Calculated properties

formula & symmetry & system & theory & remark & result \\
\hline
Ho5CuS4 & I4/m & temperature: 300, mass of: S, mass: 126.0 & Boltzmann equation in the hybrid HSE06, with S's mass set to 126 & without scattering by electrons; metallic, and in good metals electrons carry most of the heat; the lattice part leaves out scattering by electrons, so may be too high & HSE06 phonon thermal conductivity in the b direction at 300 K from Boltzmann transport theory with one element's mass artificially altered 12.15 W/(m·K); HSE06 phonon thermal conductivity in the c direction at 300 K from the Boltzmann transport equation with the mass of one atomic species changed 16.03 W/(m·K) \\
cubic MgSc$_{2}$O$_{4}$ & Fd$\bar{3}$m, cubic & - & DFT-r2SCAN & - & maximum directional lattice thermal conductivity at 600 K from the Boltzmann transport equation with r2SCAN 10.25 W/(m·K) \\
hexagonal TiS(20$\bar{2}$1) surface & P6$_{3}$/mmc, hexagonal & - & DFT-PBEsol & - & WF 3.4 eV \\
Mg2V3O8 & C2/m & - & r²SCAN+U with the gap of HSE06, with independent particles & - & film extinction coefficient at 193 nm 0.85; film RI at 193 nm 2.14 \\